L12 Cu3Ag (space group Pm-3m, cubic) by OFR2 → volume 12.7 Å³/atom